r2SCAN run on sodium aluminate in Pbca, orthorhombic finished: calculated density = 2.84 g/cc, signed distance to the hull of all other phases (positive above) = 15 meV per atom, E_coh = 5.39 eV atom⁻¹; vs lab value: NaAlO2 (orthorhombic, Pna21): density = 2.754 g/cm³
PBE0 run on ferroelectric lithium tantalate finished: magnetization M = 0.0 μ_B/atom
r2SCAN+rVV10 run on BaCrTe2 in Cmcm, orthorhombic finished: magnetization M = 0.0 μ_B/atom
r2SCAN+rVV10 run on SrZrN2 in P63mc, hexagonal, spin polarization neglected finished: calculated density = 5.87 g/cc, E_coh = 5.90 eV atom⁻¹
r2SCAN run on LaRuSn in Pnma, orthorhombic finished: current spin polarisation (positive for majority spin) = 0.0 %, lowest Drude plasma frequency in any crystal direction = 2.16 eV, largest principal plasma frequency = 3.10 eV, ρλ product = 24.7 10⁻¹⁶ Ω m², minimum ρλ over the transport axes = 17.6 10⁻¹⁶ Ω m², ρλ figure of merit along the least favorable axis = 34.1 10⁻¹⁶ Ω m²
r2SCAN run on barium zincate in Cmcm, orthorhombic finished: DOS effective mass of electrons mde = 0.44 m₀, m*e along the lightest axis = 0.41 m₀, heaviest principal electron mass = 0.48 m₀, vertical energy gap from the conduction band edge to the next band up = 2.06 eV, DOS effective mass md* for holes = 5.06 m₀, effective hole mass mh* along the direction of smallest mass = 0.58 m₀
r2SCAN+rVV10 run on B31 rhodium silicide finished: magnetization M = 0.0 μ_B/atom
r2SCAN+rVV10 run on CsPCl6 in C2/c, monoclinic finished: highest Γ-point phonon frequency without LO–TO splitting = 466 cm^-1, Raman shift of the strongest line from 120 to 400 cm⁻¹ = 343 cm^-1, dS/dΩ of the strongest Raman line within 120–400 cm⁻¹ = 678.1 10⁻⁹ per cm and steradian, total Raman scattering efficiency in the 120–400 cm⁻¹ range (excluding LO modes) = 990.6 10⁻⁹ per cm and steradian, integrated intensity of the strongest Raman peak between 120 and 400 cm⁻¹ relative to the whole spectrum = 64 %